Simulation summary

- Te at the Cu(111)/Ru(0001) coincidence interface, areal solute density 1/0.72 nm⁻², commensurate 13:12 surface cells, θ = 16.1°, ε(Ru) = -2.7%, -2.7%: DFT (r2SCAN) (remark: not checked against measurements; an idealized interface, with no sites tried inside the Ru; the conductor would break within itself first) free-surface segregation energy E_seg (substitutional site in bulk Cu → Ru fracture surface, negative if bound) -3.67 eV
- yttrium at the commensurate interface between Cu(111) and the Ta-terminated (0001) surface of trigonal Ta2N, one solute per 0.72 nm² of interface, lattice-matched at 13:9 surface cells with a 13.9° twist, mismatch strain of -1.2% and -1.2% taken up by Ta2N: DFT (r2SCAN) (remark: not checked against measurements; an idealized interface, with no sites tried inside the Ta2N; the conductor would break within itself first) solute free-surface segregation energy, Cu fracture surface vs bulk Cu substitutional site (negative if favourable) -1.69 eV
- grain-boundary F in fcc Cu (Σ27 symmetric tilt, (115) plane, [1-10] axis), solute coverage of one atom per 1.00 nm²: DFT (r2SCAN) (remark: not checked against measurements) surface segregation energy from a substitutional site in bulk Cu, solute at its most stable site on either fracture surface (negative if bound) -2.83 eV
- Re at the Cu(111)/TaN(0001) coincidence interface with Ta-terminated WC-type TaN, one solute per 0.66 nm² of interface, lattice-matched at 4:3 surface cells with a 30° twist, mismatch strain of -0.6% and -0.6% taken up by TaN: DFT (r2SCAN) (remark: not checked against measurements; an idealized interface, with no sites tried inside the TaN; the host has moments that may be an artifact; the conductor would break within itself first) solute free-surface segregation energy, Cu fracture surface vs bulk Cu substitutional site (negative if favourable) 0.09 eV
- indium at the coincidence-lattice interface between the (001) faces of Cu and TiN, one solute per 0.83 nm² of interface, lattice-matched at 13:9 surface cells with a 33.7° twist, mismatch strain of 1.5% and 1.5% taken up by TiN: DFT (r2SCAN) (remark: not checked against measurements; an idealized interface, with no sites tried inside the TiN) solute free-surface segregation energy, Cu fracture surface vs bulk Cu substitutional site (negative if favourable) -1.46 eV